Simulation summary

crystal	case	method	remark	result
hydroxylated alpha-Al2O3 (0001) carrying 15.3 × 10¹⁴ bridging OH/cm²	band of the rock of CH3 bonded to Si (mixed with the bend of OH bonded to two Al; the 2nd highest in wavenumber of 3 such; 2 modes per cell) at the reacting site after the step O-H* + SiMe3Cl → O-SiMe3* + HCl, 1.4 nm² supercell	GGA-PBEsol	not checked against measurements; the product may have lower forms	surface-normal component of the infrared intensity per cell 3.0 km/mol
Si(001)-2×1 with all other surface sites capped by H	band of the bend of GeH bonded to Ge and two Si (2 modes per cell) at the reacting site after the step AsH3(g) → AsH2* + H* (at the two atoms of one dimer (bare Ge and bare Ge)), 2.4 nm² supercell	GGA-PBEsol	not checked against measurements; the product may have lower forms; rough, from few k-points	per-cell infrared absorption intensity summed over x and y in the surface plane 600 km/mol
β-Si3N4(0001) with 6.0 NH2 and 6.0 NH per nm²	band of the symmetric N-H stretch of weakly hydrogen-bonded NH2 bonded to Si (4 modes per cell) at the reacting site before the step N-H* + SiMe3(NMe2) → N-SiMe2(NMe2)* + CH4, 1.5 nm² cell	GGA-PBEsol	not checked against measurements; rough, from few k-points	per-cell infrared absorption intensity summed over x and y in the surface plane 1000 km/mol
AlN(10-10) passivated with one NH2 group on every outermost Al and one H atom on every outermost N	band of the bend of NH bonded to three Al (the higher in wavenumber of 2 such; one mode per cell) at the reacting site before the step N-H* + Hf(NEtMe)4 → N-Hf(NEtMe)3* + HNEtMe, 0.9 nm² supercell	rev-vdW-DF2	not checked against measurements	surface-normal component of the infrared intensity per cell 0.0 km/mol
α-cristobalite SiO2(101) with 4.9 single silanols per nm²	band of the O-H stretch of OH bonded to Hf and Si (one mode per cell) at the reacting site after the step O-HfCl3* + H2O → O-HfCl2(OH)* + HCl (earlier: HfCl4 binds at O-H and loses Cl as HCl), 1.6 nm² cell	r2SCAN+rVV10	not checked against measurements; the product may have lower forms	surface-normal component of the infrared intensity per cell 6.1 km/mol
hydroxylated monoclinic HfO2(-111), with 2.3 terminal OH and 2.3 bridging OH per nm²	band of the antisymmetric deformation of CH3 bonded to Si (6 modes per cell) at the reacting site after the step O-H* + SiMe3Cl → O-SiMe3* + HCl, 1.3 nm² cell	GGA-PBEsol	not checked against measurements; the product may have lower forms	surface-normal component of the infrared intensity per cell 7.2 km/mol
Ge(100)-(2×1):H with one H bonded to each Ge of every dimer	band of the skeletal bend at N bonded to two C and Hf (mixed with the skeletal bend at Hf bonded to Ge and three N; N-C stretch of CH3 bonded to N; the highest in wavenumber of 3 such; one mode per cell) at the reacting site after the step Ge-H* + Hf(NEtMe)4 → Ge-Hf(NEtMe)3* + HNEtMe, 1.3 nm² supercell	GGA-PBEsol	not checked against measurements; the product may have lower forms; rough, from few k-points	per-cell infrared absorption intensity summed over x and y in the surface plane 20 km/mol
Si0.5Ge0.5(100)-(2×1):H (one H bonded to each dimer atom)	band of the Si-H stretch of SiH bonded to three Ge (one mode per cell) at the reacting site before the step Si-H* + HfCl4 → Si-HfCl3* + HCl, 1.2 nm² supercell	GGA-PBEsol	not checked against measurements; one random arrangement of the alloy	surface-normal component of the infrared intensity per cell 14 km/mol
zincblende ZnS(110) surface with one H2S adsorbed per surface Zn atom and 1/3 of the molecules dissociated to SH + H	band of the S-H stretch of SH2 bonded to Zn (the 4th highest in wavenumber of 6 such; one mode per cell), 1.2 nm² supercell	GGA-PBEsol	not checked against measurements	surface-normal component of the infrared intensity per cell 2.6 km/mol